Q: What does DFT-r2SCAN give for RbKTa₂O₆ [R3m, no. 160]?
A: The formation energy per atom is -2.88 eV atom⁻¹.

Task: estimate the DFT-r2SCAN result for TbCuTe₂ [P3m1, no. 156].
Answer: volume per atom 28.2 Å³/atom

Task: estimate the DFT-r2SCAN result for Na₂PdH₂ [I4/mmm, no. 139].
Answer: ρ 3.64 g/cm³, energy relative to competing phases -37 meV atom⁻¹, cohesive energy of the solid 2.51 eV atom⁻¹ and electronic density of states at the Fermi level N(E_F) 0.07 per eV per atom

Task: estimate the PBEsol, from the optical spectrum result for AcBiTe [I4/mmm, no. 139] (wavelength: 555, thickness: 200).
Answer: plasma frequency of the conduction electrons 4.63 eV